Computed values

the (103) Ga2Sc surface (Imma) was studied in r2SCAN, where its work function equals 4.2 eV.
The (111) surface of TaAs2 (tantalum diarsenide) (C2/m) was studied in r2SCAN+rVV10, where its work function equals 5.0 eV.
the (221) Cu3Au-type Cu3Pd surface was studied in PBEsol, where its work function equals 4.8 eV.
the (001) GaMgLi2 surface (P4/nmm) was studied in r2SCAN, where its work function equals 2.7 eV.
the (210) HgPt surface (P4/mmm) was studied in r2SCAN, where its work function equals 4.6 eV.
the (131) CuNdCsTe3 surface (Cmcm) was studied in r2SCAN+rVV10, where its work function equals 4.2 eV.
Within r2SCAN+rVV10, the (103) surface of Nd2BiO2 (I4/mmm) is found to have a work function of 3.6 eV.
Within r2SCAN, the (10-10) ordered Hf0.25Zr0.75N surface (P-3m1) is found to have a work function of 3.1 eV.
Within r2SCAN, the (100) Nd3CaTe4 surface (I4/mmm) is found to have a work function of 3.0 eV.
Within r2SCAN, the (10-1) Ti6C5 surface (C2/m) is found to have a work function of 3.9 eV.
the (104) Nb7Zr surface (P4/mmm) was studied in r2SCAN, where its work function equals 4.5 eV.
the (112) CuNb2Ti surface (P4/nmm) was studied in r2SCAN, where its work function equals 4.2 eV.
Within r2SCAN+rVV10, the (01-18) CaGe2As2 surface (R-3m) is found to have a work function of 4.0 eV.
Within r2SCAN, the (10-10) Ru3W surface (P63/mmc) is found to have a work function of 4.8 eV.
the (010) PtPd2 surface (C2/m) was studied in r2SCAN+rVV10, where its work function equals 5.1 eV.
The (11-23) surface of WReSi2 (P-6m2) was studied in r2SCAN, where its work function equals 4.5 eV.
the (001) Ir2RhNi2 surface (Cmcm) was studied in r2SCAN, where its work function equals 5.2 eV.
Within PBEsol, the (100) HgPdAs surface (I4/mmm) is found to have a work function of 4.8 eV.
the (130) Hf4N5 surface (I4/m) was studied in r2SCAN, where its work function equals 2.6 eV.
The (111) surface of Fe3Si (triiron silicide) (Pm-3n) was studied in r2SCAN, where its work function equals 4.3 eV.
the (111) In2La3Ca surface (P4/mmm) was studied in PBEsol, where its work function equals 3.1 eV.
Within r2SCAN, the (20-1) surface of La4Ir2Sn3Ge2 (C2/m) is found to have a work function of 2.7 eV.
the (10-14) Mo2VTi2C4 surface (P-3m1) was studied in PBEsol, where its work function equals 4.1 eV.
Within PBEsol, the (211) TcReW2 surface (Fm-3m) is found to have a work function of 4.6 eV.